{"formula": "MgHgSn2As4", "sg": "I-4", "case": "Mg on Sn's site, site 2d at 0 0.5 0.75", "xc": "HSE06 hybrid DFT", "remark": "further charges may be stable", "(0/2-) level relative to the valence band maximum [eV]": 0.30, "(0/2-) level's depth below the conduction band minimum [eV]": 0.15}
{"formula": "ULi4O5", "sg": "I4/m", "case": "lithium-site cerium (CeLi)", "xc": "r2SCAN with HSE06 band edges", "remark": "further charges may be stable", "unpaired electron number in the q = +1 state": 2}
{"formula": "RhNiSrBa", "sg": "R3m", "xc": "r2SCAN+rVV10", "size of the Sr NMR quadrupolar coupling C_Q [MHz]": 0.605, "highest pure quadrupole resonance frequency of strontium [MHz]": 0.101, "principal component of the electric field gradient at the nickel site [×10²¹ V/m²]": -4.91, "quadrupole asymmetry parameter for nickel": 0.00, "size of the Ni NMR quadrupolar coupling C_Q [MHz]": 19.2, "highest pure quadrupole resonance frequency of nickel [MHz]": 9.61}
{"formula": "Zn2NiCa8", "sg": "C2/m", "xc": "r2SCAN meta-GGA", "principal component of the electric field gradient at the nickel site [×10²¹ V/m²]": -2.14, "quadrupole asymmetry parameter for nickel": 0.15, "size of the Ni NMR quadrupolar coupling C_Q [MHz]": 8.36, "highest pure quadrupole resonance frequency of nickel [MHz]": 4.20, "principal component of the electric field gradient at the zinc site [×10²¹ V/m²]": -1.54, "quadrupole asymmetry parameter for zinc": 0.38}
{"formula": "In2Ir3S2", "sg": "R-3m", "xc": "r2SCAN meta-GGA", "principal component of the electric field gradient at the iridium site [×10²¹ V/m²]": -4.50, "quadrupole asymmetry parameter for iridium": 0.36, "size of the Ir NMR quadrupolar coupling C_Q [MHz]": 88.7, "highest pure quadrupole resonance frequency of iridium [MHz]": 45.3}
{"formula": "Ca2IrZn7", "sg": "P-4m2", "case": "193Ir Mössbauer spectrum", "xc": "r2SCAN meta-GGA", "Ir quadrupole splitting [mm/s]": -0.78, "principal component of the electric field gradient at the iridium site [×10²¹ V/m²]": -5.06, "quadrupole asymmetry parameter for iridium": 0.00}
{"formula": "monoclinic BaSi2O5", "case": "silicon-site arsenic (AsSi), Wyck. 8f, x/a = 0.07, y/b = 0.11, z/c = 0.77", "xc": "r2SCAN with HSE06 band edges", "remark": "further charges may be stable", "(1-/3-) level's depth below the conduction band minimum [eV]": 0.43}
{"formula": "Zr2CoS4", "sg": "Cm", "xc": "r2SCAN meta-GGA", "1D u_rms(Co) at 298 K [Å]": 0.088, "1D u_rms(Zr) at 298 K [Å]": 0.079, "1D u_rms(S) at 298 K [Å]": 0.081}
{"formula": "In2Sr2O5", "sg": "C2/m", "case": "indium-site manganese (MnIn)", "xc": "r2SCAN with HSE06 band edges", "remark": "further charges may be stable", "(2+/1+) level relative to the valence band maximum [eV]": 0.82}
{"formula": "MgSe2O7", "sg": "P-1", "case": "at a temperature of 300 K", "xc": "r2SCAN meta-GGA", "frequency below which phonons contribute 50% of κ_L [cm^-1]": 49, "frequency below which phonons contribute 90% of κ_L [cm^-1]": 228}
{"formula": "Co2B", "sg": "I4/mcm", "xc": "r2SCAN meta-GGA", "lowest bare plasma energy over all polarisations [eV]": 3.86, "lowest volume plasmon energy E_p [eV]": 23.78}
{"formula": "VSmO3", "sg": "P21/c", "xc": "r2SCAN+U", "shortest V–O distance [Å]": 1.98, "shortest Sm–O distance [Å]": 2.33}
{"formula": "PdAuBi", "sg": "I4mm", "case": "197Au Mössbauer spectrum", "xc": "r2SCAN meta-GGA", "Au quadrupole splitting [mm/s]": -1.00, "principal component of the electric field gradient at the gold site [×10²¹ V/m²]": -9.40, "quadrupole asymmetry parameter for gold": 0.00}
{"formula": "PtPd5Ti6", "sg": "Cmmm", "xc": "r2SCAN meta-GGA", "principal component of the electric field gradient at the platinum site [×10²¹ V/m²]": -7.40, "quadrupole asymmetry parameter for platinum": 0.03}
{"formula": "LaPtAg", "sg": "Cmcm", "xc": "r2SCAN meta-GGA", "principal component of the electric field gradient at the lanthanum site [×10²¹ V/m²]": 2.85, "size of the La NMR quadrupolar coupling C_Q [MHz]": 14.2, "highest pure quadrupole resonance frequency of lanthanum [MHz]": 3.03, "principal component of the electric field gradient at the platinum site [×10²¹ V/m²]": -34.3, "quadrupole asymmetry parameter for platinum": 0.98}
{"formula": "C2/c Bi2Se3O10(11-1)/F-43m ZnTe(110) interface", "xc": "r2SCAN+rVV10 with HSE06 band edges", "remark": "this method missed its lab check", "conduction band offset ΔE_c (positive if lower in ZnTe) [eV]": -0.35}
{"formula": "GaMnAg2S4", "sg": "I-4", "xc": "r2SCAN+SOC", "magnetocrystalline anisotropy K [MJ/m³]": -0.092, "MAE [meV per magnetic atom]": -0.10}
{"formula": "Ag2BaO2", "sg": "I41/amd", "xc": "r2SCAN meta-GGA", "electron-polaron mass m_pol [mₑ]": 2.2}
{"formula": "P-43m Cu3VS4(100) covered by I41md NbAs(001)", "xc": "r2SCAN+rVV10", "minimum distance across the interface d_min [Å]": 3.11, "interface dipole potential [eV]": -0.54}
{"formula": "FeKF4", "sg": "Cmcm", "xc": "r2SCAN+SOC", "magnetocrystalline anisotropy K [MJ/m³]": 0.050, "MAE [meV per magnetic atom]": 0.028}
{"formula": "C17H15ClO", "sg": "P-1", "xc": "r2SCAN+rVV10 shifted to the HSE06 gap", "theoretical onset–gap separation (E_onset − E_gap) [eV]": 0.24}
{"formula": "orthorhombic CaSiN2", "case": "silicon self-interstitial (Si_i), under the most favorable growth conditions for the defect", "xc": "r2SCAN with HSE06 band edges", "E_form at the VBM (q = +3) [eV]": -0.36, "E_form at the VBM (q = +2) [eV]": 0.51}
{"formula": "KHg2Np3Cl12", "sg": "C2/m", "xc": "r2SCAN+U", "size of the Hg NMR quadrupolar coupling C_Q [MHz]": 44.2, "highest pure quadrupole resonance frequency of mercury [MHz]": 22.1}
{"formula": "K2HgPdBr6", "sg": "P21/c", "xc": "r2SCAN+rVV10", "principal component of the electric field gradient at the mercury site [×10²¹ V/m²]": -43.8, "quadrupole asymmetry parameter for mercury": 0.19}
{"formula": "ZnBr2", "sg": "I41/acd", "case": "bromine-site oxygen (OBr), crystallographic site 16d, x/a = 0, y/b = 0.25, z/c = 0.0", "xc": "DD-RSH-CAM", "(2+/1+) level relative to the valence band maximum [eV]": 0.15, "(1+/0) level relative to the valence band maximum [eV]": 1.15, "donor ionization energy (1+/0) [eV]": 5.00}
{"formula": "Ir2Cr", "sg": "Pnma", "xc": "r2SCAN meta-GGA", "remark": "The state that began with all its spins parallel has moments of quite other sizes, and lies 108 meV per spin above this order in r2SCAN, which is far less than in the model. So its spins don't follow the model, and none of these values can be relied on", "Néel temperature [K]": 413, "maximum magnon velocity [km s⁻¹]": 150}
{"formula": "C20H22CdN8O6", "sg": "P-1", "xc": "r2SCAN+rVV10 shifted to the HSE06 gap", "Abbe number": 5.1}
{"formula": "Ca5In2N4", "sg": "Cmce", "xc": "r2SCAN meta-GGA", "average volume per atom [Å³/atom]": 18.9}
{"formula": "ScHfAu2Ga2", "sg": "P-6m2", "xc": "r2SCAN meta-GGA", "distance to the convex hull [meV per atom]": 22}
{"formula": "Na2MgPaSe4", "sg": "P2/m", "xc": "r2SCAN+rVV10", "Pa 6d PDOS per atom integrated over occupied states": 2.4, "Pa 5f PDOS per atom integrated over occupied states": 1.8, "VBM-referenced center of mass of the occupied Pa 5f partial DOS [eV]": -1.05, "Se 4p PDOS per atom integrated over occupied states": 4.9, "VBM-referenced center of mass of the occupied Se 4p partial DOS [eV]": -3.07}
{"formula": "IrCrCaO6", "sg": "P-31c", "xc": "r2SCAN+SOC", "magnetocrystalline anisotropy K [MJ/m³]": 10.7, "MAE [meV per magnetic atom]": 3.7}
{"formula": "AlCdCuS3", "sg": "Cm", "xc": "r2SCAN meta-GGA", "1D u_rms(Cu) at 0 K [Å]": 0.055, "1D u_rms(Cd) at 0 K [Å]": 0.045, "1D u_rms(Al) at 0 K [Å]": 0.052, "1D u_rms(S) at 0 K [Å]": 0.051}